Calculated properties

Within DFT (LDA), tetragonal Ni1 Ru1 Si2 Zr1 (I-4m2) is found to have a density of electronic states g(E) within roughly 0.2 eV on either side of the Fermi level of 0.465 states/eV per atom. orthorhombic Mg1 O1 Sc3 (Pmmm) was studied in DFT-PBEsol, where its density of electronic states g(E) within roughly 0.2 eV on either side of the Fermi level equals 0.718 states/eV per atom, its modulus of rigidity (Hill average) equals 49.67 GPa, its isotropic Young's modulus in the Voigt–Reuss–Hill (VRH) scheme equals 122.6 GPa, its direction-averaged ωp equals 3.223 eV, its bulk resistivity × MFP, directional mean equals 16.75 10⁻¹⁶ Ω m² and its VRH Poisson's ratio equals 0.234. orthorhombic C1 N3 Nb2 Zr2 (Cmmm) was studied in DFT-HSE06, where its density of electronic states g(E) within roughly 0.2 eV on either side of the Fermi level equals 0.268 states/eV per atom. tetragonal As1 Ca1 Ge1 Ru2 (I4mm) (+1% (100) biaxial strain) was studied in rVV10, where its density of electronic states g(E) within roughly 0.2 eV on either side of the Fermi level equals 0.586 states/eV per atom, its strain-induced change in total energy equals 1.930 meV atom⁻¹ and its average in-plane stress (σxx + σyy)/2 (tensile > 0) equals 1.607 GPa. Within BEEF-vdW, cubic Hf1 Ta4 Ti1 (F-43m) is found to have a density of electronic states g(E) within roughly 0.2 eV on either side of the Fermi level of 2.446 states/eV per atom. Within WC+SOC, tetragonal Ga1 Ti2 Zn1 (I4/mmm) (constrained to the Ti2ZnSn lattice) is found to have a density of electronic states g(E) within roughly 0.2 eV on either side of the Fermi level of 1.041 states/eV per atom and a mean magnitude of the group velocity on the Fermi surface of 3.177 10⁵ m/s. Within optB88-vdW, orthorhombic As1 Ga1 In1 N1 (Pmn2_1) (-2% (001) biaxial strain) is found to have a density of electronic states g(E) within roughly 0.2 eV on either side of the Fermi level of 0.036 states/eV per atom, a strain-induced change in total energy of 5.846 meV atom⁻¹ and an average in-plane stress (σxx + σyy)/2 (tensile > 0) of -2.392 GPa. Within DFT-r2SCAN, cubic Ga1 In1 Ti1 Y1 (F-43m) (constrained to the YScInGa lattice) is found to have a density of electronic states g(E) within roughly 0.2 eV on either side of the Fermi level of 0.609 states/eV per atom, a mean magnitude of the group velocity on the Fermi surface of 4.488 10⁵ m/s, a degree of spin polarisation around EF of 30.23 % and a maximum site-projected spin moment of 1.581 μ_B. MgTiTa (P4/nmm) was studied in TPSS, where its density of electronic states g(E) within roughly 0.2 eV on either side of the Fermi level equals 0.932 states/eV per atom. tetragonal Au1 Co2 Hf1 (P4/mmm) was studied in BEEF-vdW, where its density of electronic states g(E) within roughly 0.2 eV on either side of the Fermi level equals 0.537 states/eV per atom, its mean magnitude of the group velocity on the Fermi surface equals 2.467 10⁵ m/s, its degree of spin polarisation around EF equals -88.57 %, its modulus of rigidity (Hill average) equals 96.48 GPa, its isotropic Young's modulus in the Voigt–Reuss–Hill (VRH) scheme equals 244.4 GPa and its elastic stiffness c11 equals 283.6 GPa. Within optB88-vdW, LaRu2Si2N (I4/mmm) (-1.5% uniaxial strain along [110]) is found to have a density of electronic states g(E) within roughly 0.2 eV on either side of the Fermi level of 0.289 states/eV per atom, a strain-induced change in total energy of 2.194 meV atom⁻¹ and a σ_uniaxial (tensile > 0) of -2.753 GPa. orthorhombic Nb3 Ta1 (Cmcm) (constrained to the TaW3 lattice) was studied in DFT-HSE06, where its density of electronic states g(E) within roughly 0.2 eV on either side of the Fermi level equals 1.065 states/eV per atom. Mg4Pd2SnGe (P-6m2) was studied in optB88-vdW, where its density of electronic states g(E) within roughly 0.2 eV on either side of the Fermi level equals 0.261 states/eV per atom. Within MS-B86bl, cubic Ga1 Pd1 Sn1 (F-43m) (constrained to the PdAlSn lattice) is found to have a density of electronic states g(E) within roughly 0.2 eV on either side of the Fermi level of 0.321 states/eV per atom and a mean magnitude of the group velocity on the Fermi surface of 10.73 10⁵ m/s. hexagonal Cu2 Ga3 Sr1 (P6/mmm) (constrained to the SrPd2Ga3 lattice) was studied in DFT-r2SCAN, where its density of electronic states g(E) within roughly 0.2 eV on either side of the Fermi level equals 0.285 states/eV per atom, its direction-averaged ωp equals 6.120 eV, its Drude ħω_p (ab-plane component) equals 6.096 eV, its ħω_p,c equals 6.170 eV, its bulk resistivity × MFP, directional mean equals 13.17 10⁻¹⁶ Ω m² and its ab-plane ρ × λ equals 13.24 10⁻¹⁶ Ω m². TiTa2VC3 (R3m) was studied in vdW-DF-cx, where its density of electronic states g(E) within roughly 0.2 eV on either side of the Fermi level equals 0.625 states/eV per atom. Within DFT-PBEsol, tetragonal Sc1 Zn1 Zr1 (P4/nmm) is found to have a density of electronic states g(E) within roughly 0.2 eV on either side of the Fermi level of 0.946 states/eV per atom, a modulus of rigidity (Hill average) of 42.28 GPa, an isotropic Young's modulus in the Voigt–Reuss–Hill (VRH) scheme of 108.8 GPa, an elastic stiffness c11 of 131.5 GPa, an elastic stiffness c12 of 53.29 GPa and an elastic stiffness c13 of 71.67 GPa. tetragonal Ti2 Zn1 Zr3 (P4/mmm) was studied in r2SCAN+SOC, where its density of electronic states g(E) within roughly 0.2 eV on either side of the Fermi level equals 1.329 states/eV per atom. Ir5Al4Ge (P4/mmm) (-1% uniaxial strain along [110]) was studied in DFT-HSE06, where its density of electronic states g(E) within roughly 0.2 eV on either side of the Fermi level equals 0.184 states/eV per atom and its σ_uniaxial (tensile > 0) equals -3.067 GPa. Within rev-vdW-DF2, tetragonal Au1 Bi4 In3 (I-42m) (constrained to the In3AuSb4 lattice) is found to have a density of electronic states g(E) within roughly 0.2 eV on either side of the Fermi level of 0.466 states/eV per atom. Within DFT (LDA), hexagonal S1 Te1 Ti1 (P-6m2) is found to have a density of electronic states g(E) within roughly 0.2 eV on either side of the Fermi level of 0.927 states/eV per atom, a maximum site-projected spin moment of 0.000 μ_B and a degree of spin polarisation around EF of 9.40 %. Sc4NS3 (Cmmm) (on the lattice of Sc4BS3) was studied in DFT-PBEsol, where its density of electronic states g(E) within roughly 0.2 eV on either side of the Fermi level equals 0.394 states/eV per atom. Ti2InN MAX phase was studied in DFT-PBEsol, where its density of electronic states g(E) within roughly 0.2 eV on either side of the Fermi level equals 0.557 states/eV per atom. cubic Au1 Ti1 Zn2 (Fm-3m) was studied in SCAN+rVV10, where its density of electronic states g(E) within roughly 0.2 eV on either side of the Fermi level equals 0.721 states/eV per atom and its mean magnitude of the group velocity on the Fermi surface equals 2.807 10⁵ m/s.